Simulation summary

Formula	Space group	System	Method	Remark	Result
SiO$_{2}$/Si(110)	-	Si atom (bonded to 1 O at 1.88 Å and 3 Si at 2.34 to 2.37 Å; 2.5 Å from the defect's centre; 0.8 Å into the Si from the interface) at interstitial H (charge +1; 1.3 Å into the amorphous SiO2 from the interface) in a stack	HSE06 ΔSCF	atoms' shifts narrowly missed their lab check; one small model of the interface; the frozen core made Si's shifts 12% too large in test molecules	defect-induced shift in the Si 2p binding energy of the same atom 0.86 eV
cubic indium phosphide	F$\bar{4}$3m, no. 216	point defect Va$_{\mathrm{In}}$, total spin moment of 1 μB in the 0 charge state and 2 μB in the -1 charge state, with a metastable structure in the 0 charge state	HISS	the same atoms are lower as another defect; may be a broken-symmetry spin state; the spin is unsure	ΔQ (0/-1) 4.98 amu^½ Å; largest atom displacement on changing charge state, 0/-1 0.48 Å
the gas-phase reaction B(nBu)Cl2 → BCl2 + nBu	-	-	ωB97M-V//PBE0-D3(BJ)	not checked against measurements	bond dissociation energy at 298 K (as an enthalpy) 439.7 kJ mol⁻¹; reaction Gibbs energy, Δ$_{r}$G, at T = 298 K and p = 1 bar 383 kJ mol⁻¹; reaction Gibbs energy, Δ$_{r}$G, at T = 500 K and p = 1 bar 342 kJ mol⁻¹; reaction Gibbs energy, Δ$_{r}$G, at T = 700 K and p = 1 bar 302 kJ mol⁻¹
amorphous In-Ga-Zn oxide (In:Ga:Zn = 1:1:4)	-	Zn atom (bonded to 4 O; 3.40 Å from the defect) at an O vacancy (charge +2; the missing O was bonded to 1 In and 3 Zn; nearest metals Zn at 2.4 Å, Zn at 2.4 Å, Zn at 2.4 Å, In at 2.6 Å and Zn at 3.1 Å)	r2SCAN meta-GGA	not checked against measurements; a learned potential made the glass; includes a lasting rearrangement of the glass; without the cell's charged background, about 0.2 eV higher per unit of positive charge; with the core hole its sign may differ	initial-state ΔBE(Zn 1s) vs. the Zn mean in the defect-free film -0.01 eV; initial-state Zn 1s core-level binding energy shift relative to the same atom in the defect-free structure 0.20 eV
a-InGaZnO (In:Ga:Zn = 5:1:6)	-	O atom (neighbours Zn at 1.91 Å (which has 4 O), In at 2.12 Å (6 O), In at 2.22 Å (6 O), In at 2.51 Å (6 O)), sample from quench run 3, no defects, structurally rearranged to lower energy, line broadening of 1 eV, absolute energy scale set by the measured peak of ZnO	r²SCAN with a full core hole	such values missed their lab check; a learned potential made the glass	O K-edge absorption onset at a cross section of 0.25 Mb 531.69 eV; normalized first moment of the O K-edge XAS spectrum over 528–548 eV 538.13 eV; photon energy of the 1st of 4 absorption maxima at the oxygen K edge 533.4 eV; position of the 2nd of 4 oxygen K-edge absorption peaks 537.5 eV; oxygen K-edge NEXAFS peak position (3rd peak out of 4) 539.0 eV; oxygen K-edge absorption peak energy (4th of 4 peaks) 545.3 eV
wurtzite AlN	P63mc	Mg on Al's site, charge 0, spin 1/2, about C3v symmetry, nucleus: Al with 4 N at 1.84 to 1.91 Å, 3.78 Å from the atom with the most spin, mean of 6 alike	r²SCAN on HSE06 geometries	the isotropic part lacks core polarization	²⁷Al isotropic hyperfine coupling constant -2.35 MHz; ²⁷Al dipolar hyperfine coupling b (A$_{∥}$ = a$_{iso}$ + 2b) 0.24 MHz
bare W(110)	-	W(CO)6 adsorbed, 1.13 nm² cell, gas at 10 Pa	transition-state theory on optB88-vdW//r²SCAN+rVV10	not checked against measurements; the adsorbed molecule has a nearly broken bond	log10(θ) at adsorption-desorption equilibrium for the intact molecule, 250 °C, reactions ignored 0.0
a-InGaZnO$_{4}$ (low density, 4.75 g/cc)	-	O atom (bonded to 2 In and 1 Ga; 3.39 Å from the defect) at an O vacancy holding one H (charge -1; as H on metal; the missing O was bonded to 1 In, 1 Ga and 1 Zn; nearest metals Zn at 1.6 Å, Ga at 2.0 Å, In at 2.5 Å, Ga at 3.2 Å and Zn at 3.7 Å)	r2SCAN meta-GGA	not checked against measurements; a learned potential made the glass; metals trap two of the electrons, and in HSE06 such forms are almost never as stable as charge +1; without the cell's charged background, about 0.2 eV higher per unit of positive charge; with the core hole its sign may differ	initial-state ΔBE(O 1s) vs. the O mean in the defect-free film 0.46 eV; initial-state O 1s core-level binding energy shift relative to the same atom in the defect-free structure -0.32 eV